* Se2S in C2: DSH theoretical widest DOS gap near the Fermi level E_F 2.433 eV, theoretical gap between the highest occupied and lowest unoccupied levels 2.433 eV
* ZnSrCl4 in C2/c, indium substitutional on zinc, 1 in 4: LDA theoretical widest DOS gap near the Fermi level E_F 2.245 eV, theoretical gap between the highest occupied and lowest unoccupied levels 0.089 eV
* Zn2Hg2STe3 in Cm: r2SCAN+D3(BJ)-ATM theoretical widest DOS gap near the Fermi level E_F 0.210 eV, theoretical gap between the highest occupied and lowest unoccupied levels 0.210 eV
* Na2Pd3O4 in Immm, neutral O vacancy, 36-atom cell: HSE06 theoretical widest DOS gap near the Fermi level E_F 1.551 eV, theoretical gap between the highest occupied and lowest unoccupied levels 1.551 eV
* PtRbCsC2 in P3m1, neutral interstitial carbon, 30-atom cell: LDA (remark: doubtful) theoretical widest DOS gap near the Fermi level E_F 0.583 eV, theoretical gap between the highest occupied and lowest unoccupied levels 0.583 eV
* Al3Ga4InN8 in P3m1, neutral aluminum monovacancy (site 1 of 3), 48-atom cell: r2SCAN+rVV10 theoretical widest DOS gap near the Fermi level E_F 0.681 eV, theoretical gap between the highest occupied and lowest unoccupied levels 0.000 eV
* Zn3Cd2MgS6 in P3m1: PBEsol theoretical widest DOS gap near the Fermi level E_F 1.410 eV, theoretical gap between the highest occupied and lowest unoccupied levels 1.410 eV
* ordered Mg0.5Cd0.5Se in P-4m2, antimony substitutional on selenium, 1 in 16: r2SCAN theoretical widest DOS gap near the Fermi level E_F 0.936 eV, theoretical gap between the highest occupied and lowest unoccupied levels 0.358 eV
* Ga6AsSb5 in C2, zinc substitutional on gallium (next to 4 Sb), 1 in 24: r2SCAN theoretical widest DOS gap near the Fermi level E_F 0.423 eV, theoretical gap between the highest occupied and lowest unoccupied levels 0.000 eV
* Sn2PbCaO6 in Amm2, scandium substitutional on calcium, 25% Sc: AM05 theoretical widest DOS gap near the Fermi level E_F 1.673 eV, theoretical gap between the highest occupied and lowest unoccupied levels 0.000 eV
* BiScO3 in R-3: DD-RSH-CAM theoretical widest DOS gap near the Fermi level E_F 3.955 eV, theoretical gap between the highest occupied and lowest unoccupied levels 3.955 eV
* NiRb3O2 in P41212, neutral rubidium monovacancy (12-fold site), 24-atom cell: HSE06 (remark: doubtful) theoretical widest DOS gap near the Fermi level E_F 0.837 eV